First-principles data

Calculations on gaseous BFBr2 (name: dibromofluoroborane) with binary-encounter-Bethe (BEB) theory on Hartree-Fock orbitals with an ωB97M-V threshold (remark: not checked against measurements) yield a total cross section for ionization by electron impact at 100 eV of 9.32 Å², a total cross section for ionization by electron impact at 200 eV of 7.32 Å², a total cross section for ionization by electron impact at 500 eV of 4.28 Å² and a total cross section for ionization by electron impact at 1000 eV of 2.60 Å².
Calculations on a Ga atom (bonded to 5 O at 1.88 to 2.04 Å) in amorphous form of InGaZnO4 (quenched structure 7, no defects) with LAK on r²SCAN geometries (remark: such values missed their lab check; a learned potential made the glass) yield a C_Q (e²qQ/h) of ⁷¹Ga of -15.6 MHz.
With ωB97X-D3(BJ), we obtain for gaseous Si(SiMe3)F2⁻ (singlet, anion of: difluoro(trimethylsilyl)silicon) a distance between the Si atoms of 2.410 angstrom, a center-to-ligand Si-F separation of 1.693 angstrom, a F-Si-F angle (at the central atom) of 98 degrees, a smallest F-Si-Si angle (at the central atom) of 94 degrees and a largest F-Si-Si angle (at the central atom) of 95 degrees.
Calculations on a Zn atom (bonded to 4 O; 3.87 Å from the defect) at an O vacancy holding one H (charge +1; as H on metal; the missing O was bonded to 4 Zn; nearest metals Zn at 1.8 Å, Zn at 1.9 Å, Zn at 1.9 Å, Zn at 2.7 Å and Ga at 3.8 Å) in amorphous oxide of Ga and Zn in the atomic ratio 1:5 with HSE06 on r²SCAN geometries (remark: such values missed their lab check; a learned potential made the glass) yield a ⁶⁷Zn NQCC (C_Q) of 22.0 MHz.